{"compound": "α-cristobalite SiO2(101) with 4.9 single silanols per nm²", "system": "band of the antisymmetric Si-O stretch of O bonded to two Si (one mode per cell) at the reacting site before the step O-SiMe3* + HfCl4 → O-HfCl3* + SiMe3Cl (earlier: SiMe3(NMe2) binds at O-H and loses NMe2 as HNMe2), 1.6 nm² cell", "method": "GGA-PBEsol", "remark": "such values missed their lab check in r2SCAN+rVV10", "harmonic vibrational wavenumber ν̃ [cm⁻¹]": 1056}
{"compound": "bare Mo(110)", "system": "band of the bend of CH bonded to two C and two Mo (mixed with the C-C stretch of CH bonded to two C and two Mo; the 3rd highest in wavenumber of 7 such; 2 modes per cell) at the reacting site before the step C5H5* → C5H4* + H* (earlier: Cp is adsorbed alone), 1.1 nm² cell", "method": "rev-vdW-DF2", "remark": "such values missed their lab check in r2SCAN+rVV10", "harmonic freq. (intensity-weighted avg.) [cm⁻¹]": 1196}
{"compound": "Ru(0001), with a quarter layer of O in hcp hollows (2×2)", "system": "band of the antisymmetric C-H stretch of CH3 bonded to N (the higher in wavenumber of 2 such; 9 modes per cell) at the reacting site after the step Ti(NMe2)4 → Ti(NMe2)3* + NMe2*, cell area 1.0 nm²", "method": "rev-vdW-DF2", "remark": "such values missed their lab check in r2SCAN+rVV10; the product may have lower forms", "harmonic freq. (intensity-weighted avg.) [cm⁻¹]": 2944}
{"compound": "hexagonal gallium nitride", "system": "pair made of a Be atom occupying a Ga lattice site and interstitial Be, charge +1, Cs symmetry, local vibrational mode: the highest of 10, shared by the defect's Be and Be", "method": "HSE06 at r2SCAN's lattice", "ω_harm [cm⁻¹]": 1063}
{"compound": "amorphous InGaZnO4 with 6.9 OH per nm²", "system": "band of the Si-C stretch of CH3 bonded to Si (mixed with the rock of CH3 bonded to Si; 2 modes per cell) at the reacting site after the step O-H* + O-SiMe2(NMe2)* → (O)2SiMe2* + HNMe2 (earlier: SiMe2(NMe2)2 binds at O-H and loses NMe2 as HNMe2), 1.2 nm² cell", "method": "GGA-PBEsol", "remark": "such values missed their lab check in r2SCAN+rVV10; one small patch, and a learned potential made the glass; the product may have lower forms", "harmonic freq. (intensity-weighted avg.) [cm⁻¹]": 646}
{"compound": "fluorinated α-Al2O3(0001), with 15.3 bridging F per nm²", "system": "band of the Al-F stretch of F bonded to two Al (mixed with the symmetric Al-F stretch of F bonded to two Al; motion of the slab's own bonds; 20 modes per cell), cell area 1.4 nm²", "method": "r2SCAN+rVV10", "remark": "such values missed their lab check in r2SCAN+rVV10", "harmonic freq. (intensity-weighted avg.) [cm⁻¹]": 651}
{"compound": "cubic zinc selenide", "system": "pair made of a Li atom occupying a Zn lattice site and interstitial H, charge 0, C3v symmetry, local vibrational mode: the 2nd highest of 3, 2-fold degenerate", "method": "HSE06 at r2SCAN's lattice", "remark": "the cell may be too small", "harmonic vibrational frequency (64-site supercell, single k-point) [cm⁻¹]": 475}
{"compound": "zinc-blende ZnS", "space_group": "F-43m", "system": "Cl on S's site next to interstitial H, charge 0, C2v symmetry, local vibrational mode: the 3rd highest of 4, a bend or wag of H across its bonds to Zn and Zn", "method": "PBEsol at r2SCAN's lattice", "harmonic vibrational frequency (64-site supercell, single k-point) [cm⁻¹]": 641}
{"compound": "β-Si3N4(0001) with 6.0 NH2 and 6.0 NH per nm²", "system": "band of the symmetric Si-N stretch of NH bonded to two Si (mixed with the symmetric Si-O stretch of O bonded to C and Si; one mode per cell) at the reacting site after the step N-H* + SiPh(OMe)3 → N-SiPh(OMe)2* + MeOH, 1.5 nm² cell", "method": "rev-vdW-DF2", "remark": "such values missed their lab check in r2SCAN+rVV10; the product may have lower forms", "harmonic vibrational wavenumber ν̃ [cm⁻¹]": 772}
{"compound": "cubic diamond (carbon)", "system": "C self-interstitial, charge +1, D2 but nearly D2d symmetry, local vibrational mode: the 2nd highest of 2", "method": "RPBE at r2SCAN's lattice", "ω_harm [cm⁻¹]": 1517}
{"compound": "(-111)-oriented monoclinic HfO2 with a bare surface", "system": "band of the rock of CH3 bonded to N (mixed with the antisymmetric N-C stretch of CH3 bonded to N; the lower in wavenumber of 2 such; 3 modes per cell) at the reacting site after the step SiMe3(NMe2) → SiMe3* + NMe2*, cell area 1.3 nm²", "method": "rev-vdW-DF2", "remark": "such values missed their lab check in r2SCAN+rVV10; the product may have lower forms", "harmonic freq. (intensity-weighted avg.) [cm⁻¹]": 1091}
{"compound": "4H-silicon carbide", "space_group": "P63mc", "system": "pair made of a B atom occupying a Si lattice site and interstitial O, 4H polytype, charge 0, C1 but nearly Cs symmetry, local vibrational mode: the highest of 3, shared by the defect's O and B", "method": "PBEsol at r2SCAN's lattice", "ω_harm [cm⁻¹]": 1200}
{"compound": "bare rhodium (111) substrate", "system": "band of the rock of CH3 bonded to Si (mixed with the antisymmetric Si-C stretch of CH3 bonded to Si; the lower in wavenumber of 2 such; 3 modes per cell) at the reacting site after the step SiMe3(NMe2) → SiMe3* + NMe2*, cell area 1.0 nm²", "method": "rev-vdW-DF2", "remark": "such values missed their lab check in r2SCAN+rVV10; the product may have lower forms", "harmonic freq. (intensity-weighted avg.) [cm⁻¹]": 682}
{"compound": "sphalerite-type cadmium telluride", "system": "pair made of a Te vacancy and interstitial H, charge -1, C2v symmetry, local vibrational mode: the highest of 3, an asymmetric Cd-H-Cd stretch", "method": "r²SCAN", "remark": "the cell may be too small; rough, as the stretch pulls hard on its neighbours", "ω_harm [cm⁻¹]": 1217, "harmonic vibrational frequency (64-site supercell, single k-point) [cm⁻¹]": 1219, "harmonic wavenumber with deuterium substituted for the hydrogen atom of the defect [cm⁻¹]": 862}
{"compound": "bare tungsten (110) substrate", "system": "band of the C-C stretch of CH bonded to two C and W (mixed with the bend of CH bonded to two C and two W; bend of CH bonded to two C and W; the highest in wavenumber of 3 such; one mode per cell) at the reacting site after the step aniline → NHPh* + H* (aniline dissociates at a bond to H), cell area 1.1 nm²", "method": "rev-vdW-DF2", "remark": "such values missed their lab check in r2SCAN+rVV10; the product may have lower forms", "harmonic vibrational wavenumber ν̃ [cm⁻¹]": 1376}
{"compound": "Ge(100)-p(2×2) (clean, buckled dimers)", "system": "band of the rock of CH3 bonded to Si (mixed with the antisymmetric Si-C stretch of CH3 bonded to Si; the 2nd highest in wavenumber of 3 such; 2 modes per cell) at the reacting site after the step SiMe3(NMe2) → SiMe3* + NMe2*, cell area 1.3 nm²", "method": "rev-vdW-DF2", "remark": "the product may have lower forms", "harmonic freq. (intensity-weighted avg.) [cm⁻¹]": 729}
{"compound": "monoclinic ZrO2", "space_group": "P21/c", "system": "Ge on Zr's site next to interstitial O, charge +2, at a 3-fold site of O, C1 symmetry, local vibrational mode: the 2nd highest of 2, mainly a stretch of O-O", "method": "r²SCAN", "remark": "its lab check passed, but had no case like this; may lie within the host's longitudinal optical band", "ω_harm [cm⁻¹]": 832}
{"compound": "otherwise H-covered Si(111)", "system": "gain peak (mostly the Si-H stretch of SiH bonded to three Si) in the infrared difference spectrum (after less before, reacting groups only, field normal to the surface, 20 cm-1 line width) of the step SiHCl3(g) → SiHCl2* + Cl* (at two neighbouring top atoms (bare Si and bare Si)), 1.2 nm² cell", "method": "r2SCAN+rVV10", "remark": "the product may have lower forms", "harmonic vibrational wavenumber ν̃ [cm⁻¹]": 2184}
{"compound": "cubic scandium oxide", "system": "pair made of a Mg atom occupying a Sc lattice site and a N atom occupying an O lattice site, charge +3, C1 symmetry, local vibrational mode: the highest of 2, mainly a stretch of O-N", "method": "RPBE at r2SCAN's lattice", "remark": "its lab check passed, but had no case like this", "ω_harm [cm⁻¹]": 1107}
{"compound": "clean AlN(10-10)", "system": "gain peak (mostly the rock of CH3 bonded to N; the 2nd highest in wavenumber of 3 such) in the infrared difference spectrum (after less before, reacting groups only, field normal to the surface, 20 cm-1 line width) of the step Hf(NMe2)4 → Hf(NMe2)3* + NMe2*, cell area 0.9 nm²", "method": "r2SCAN+rVV10", "remark": "the product may have lower forms", "harmonic vibrational wavenumber ν̃ [cm⁻¹]": 1223}
{"compound": "molybdenite (molybdenum disulfide)", "space_group": "P63/mmc", "system": "pair made of a N atom occupying a S lattice site and a S vacancy, 2H polytype, at the measured lattice, charge 0, Cs but nearly C3v symmetry, local vibrational mode: the 3rd highest of 3", "method": "RPBE", "remark": "may lie within the host's longitudinal optical band", "ω_harm [cm⁻¹]": 494}
{"compound": "bare Ir(111)", "system": "band of the torsion of CH3 bonded to N (mixed with the skeletal bend at Ir bonded to 9 Ir and N; skeletal bend at N bonded to two C and two Ir; one mode per cell) at the reacting site after the step SiMe3* → SiMe2* + Me* (earlier: SiMe3(NMe2) dissociates at its bond to NMe2), 1.0 nm² cell", "method": "r2SCAN+rVV10", "remark": "such values missed their lab check in r2SCAN+rVV10; the product may have lower forms", "harmonic vibrational wavenumber ν̃ [cm⁻¹]": 332, "harmonic frequency with H replaced by D [cm⁻¹]": 299}
{"compound": "zinc-blende InP", "space_group": "F-43m", "system": "C on P's site next to Se on P's site, charge 0, Cs symmetry, local vibrational mode: the 2nd highest of 3", "method": "PBEsol at r2SCAN's lattice", "harmonic vibrational frequency (64-site supercell, single k-point) [cm⁻¹]": 524}
{"compound": "CuAu-type In0.5Ga0.5As", "system": "pair made of a C atom occupying an As lattice site and a Te atom occupying an As lattice site, In and Ga in alternate (001) planes (the real alloy is mostly random), charge 0, Cs symmetry, local vibrational mode: the highest of 3, mainly a stretch of Ga-C", "method": "HSE06 at r2SCAN's lattice", "harmonic vibrational frequency (64-site supercell, single k-point) [cm⁻¹]": 589}